DFT results

crystal & case & method & remark & result \\
\hline
elementary step Si₃H₈(ads) + I(ads) → SiH₃SiH₂SiH₂(ads) + HI(ads) on the Si-terminated (110) surface of Mo₃Si & - & harmonic transition-state theory on rev-vdW-DF2 & this method missed its lab check on barriers; an adsorbate has partly split & log10(k_rev/s⁻¹) at 300 °C, per site at unit coverages 10.0 \\
Ni(PF₃)₃* → Ni(PF₃)₂* + PF₃* on Al/Ni-terminated NiAl(110) & - & rev-vdW-DF2 & this method missed its lab check; an earlier saddle may be higher & activation barrier relative to the adsorbed reactant 0.22 eV \\
2H-MoSe2 (P63/mmc) with Re on 3.12% of the Mo sites (5.0×10²⁰ cm⁻³) & bulk layered crystal, periodic array of neutral dopants, at the undoped r2SCAN+rVV10 lattice, no spin-orbit coupling & r2SCAN on r2SCAN+rVV10 geometries & not checked against measurements & EF − EC (rigid-band approximation, undoped host at the same electron concentration) 0.110 eV; rigid-band density of states at the Fermi level of the undoped host at the same electron concentration 7.2e+21 per eV per cm³ \\
one H2 molecule on free-standing pristine monolayer 1H-MoSe2 & in its physisorption well & r2SCAN+rVV10 & - & out-of-plane distance of the mass center from the middle plane of the sheet 5.04 Å; acute angle between the molecule's axis and the sheet's normal 54 degrees; sum of the net atomic Bader charges in the molecule 0.00 e; minimum molecule–sheet distance d(H_mol–Se_sheet) 3.46 Å; H-H bond length in the molecule 0.743 Å; max. atomic displacement (sheet) 0.00 Å \\